Computed values

- Pt5Se9Te (P3m1), neutral Se-on-Pt antisite (site 3 of 5), 60-atom cell: HSE06+D3(BJ) density of states within about 0.4 eV of the Fermi energy 0.168 states/eV per atom
- Y2Ir3PtSi4 (yttrium iridium platinum silicide) (C222), As on the Si site (site 3 of 3), substituted fraction x = 1/12: DFT-PBEsol density of states within about 0.4 eV of the Fermi energy 0.454 states/eV per atom
- Pd3Pt2NiGe3 (palladium platinum nickel germanide) (Pm): optB88-vdW density of states within about 0.4 eV of the Fermi energy 0.272 states/eV per atom
- W2TiMoSe8 (tungsten titanium molybdenum selenide) (Pmm2): DFT-r2SCAN density of states within about 0.4 eV of the Fermi energy 0.296 states/eV per atom
- Y2NiGe3 (yttrium nickel germanide) (P6/mmm), neutral Ge monovacancy, 24-atom host supercell: DFT-HSE06 density of states within about 0.4 eV of the Fermi energy 0.345 states/eV per atom
- intermetallic ZrNiCuAl (P-3m1), Hg on the Al site (next to 6 Ni), substituted fraction x = 1/8: DFT-r2SCAN density of states within about 0.4 eV of the Fermi energy 0.534 states/eV per atom
- Hf2WTiO8 (hafnium tungsten titanium oxide) (Pm), N on the O site (site 6 of 8), substituted fraction x = 1/16: DFT-PBEsol density of states within about 0.4 eV of the Fermi energy 0.349 states/eV per atom, near-EF spin polarization 17.59 %, net magnetic moment of the simulation cell (spin only) 0.841 μB, maximum spin magnetic moment on a single atom 0.276 μB
- Sc4SiAsS2 (P2/m), P substituting for As, 1 in 4: DFT-HSE06 density of states within about 0.4 eV of the Fermi energy 0.218 states/eV per atom
- dhcp aluminum (P63/mmc), neutral single vacancy (site 1 of 2), 36-atom host supercell: WC density of states within about 0.4 eV of the Fermi energy 0.380 states/eV per atom
- AlB2-type zirconium diboride: HSE03 density of states within about 0.4 eV of the Fermi energy 0.094 states/eV per atom
- TiHfCN (P4mm), Zr on the Ti site (next to 5 C and 1 N), substituted fraction x = 1/12: HISS density of states within about 0.4 eV of the Fermi energy 0.209 states/eV per atom
- Ti2InN MAX phase, Fe on the Ti site, substituted fraction x = 1/16: DFT (LDA) density of states within about 0.4 eV of the Fermi energy 0.558 states/eV per atom, near-EF spin polarization -6.25 %, net magnetic moment of the simulation cell (spin only) 2.608 μB, maximum spin magnetic moment on a single atom 2.298 μB
- V2PdAg (C2/m): optB86b-vdW density of states within about 0.4 eV of the Fermi energy 1.146 states/eV per atom
- intermetallic IrRh4Al5 (P4/mmm), neutral Rh monovacancy (site 1 of 2), 40-atom host supercell: DFT-PBEsol density of states within about 0.4 eV of the Fermi energy 0.280 states/eV per atom
- Ca2RhAl3 (P63/mmc), neutral Al-on-Rh antisite, 36-atom cell: DFT-r2SCAN density of states within about 0.4 eV of the Fermi energy 0.431 states/eV per atom
- TiBr2I (Cmcm): r2SCAN+D3(BJ) (remark: doubtful: the cell's symmetry or starting geometry may have kept it from a lower structure) density of states within about 0.4 eV of the Fermi energy 0.657 states/eV per atom, near-EF spin polarization 27.56 %, maximum spin magnetic moment on a single atom 0.145 μB